Calculated properties

Q: What does DFT (r2SCAN) give for Na2NiH4 (I4/mmm, #139) (remark: doubtful)?
A: The transverse speed of sound in a polycrystal is 3.381 km/s and the elastic Debye temperature is 523.7 K.

Q: What does DFT-PBEsol give for SrZn2O3 (Immm, #71)?
A: The transverse speed of sound in a polycrystal is 3.079 km/s and the elastic Debye temperature is 445.4 K.

Task: estimate the PET-MAD-S 1.6 (machine-learned potential) result for Zr2Ti2Si3GeTe4 (Cc) (remark: doubtful: it relaxed to a cell whose proportions differ from the given one's by over 8%).
Answer: transverse speed of sound in a polycrystal 2.270 km/s and elastic Debye temperature 265.8 K

Q: What does DFT (r2SCAN) give for Gd3Co2Zn (P4/mmm, #123) (cell parameters taken from Lu3Co2Zn)?
A: The transverse speed of sound in a polycrystal is 2.130 km/s and the elastic Debye temperature is 267.1 K.

Task: estimate the DFT (r2SCAN) result for PbBiAsSe5 (P-1, #2).
Answer: transverse speed of sound in a polycrystal 1.394 km/s and elastic Debye temperature 148.0 K

Task: estimate the DFT-PBEsol result for SrCu3Si4O12 (Im-3, #204).
Answer: transverse speed of sound in a polycrystal 5.446 km/s and elastic Debye temperature 878.0 K

Task: estimate the DFT-PBEsol result for Cd3SbCl3 (Pm, #6).
Answer: transverse speed of sound in a polycrystal 1.170 km/s and elastic Debye temperature 120.7 K

Q: What does DFT (LDA) give for PdNiCuIn (Pmmm)?
A: The transverse speed of sound in a polycrystal is 2.570 km/s and the elastic Debye temperature is 360.9 K.

Q: What does DFT-PBEsol give for K2SnAs2 (Ibam)?
A: The transverse speed of sound in a polycrystal is 1.428 km/s and the elastic Debye temperature is 148.4 K.

Task: estimate the hybrid DFT (HSE06) result for NbAg2 (Immm, #71) (cell parameters taken from NbPt2).
Answer: transverse speed of sound in a polycrystal 2.403 km/s and elastic Debye temperature 322.6 K

Q: What does DFT-PBEsol give for CsAgAu2Se2 (C2/m, #12)?
A: The transverse speed of sound in a polycrystal is 0.982 km/s and the elastic Debye temperature is 103.9 K.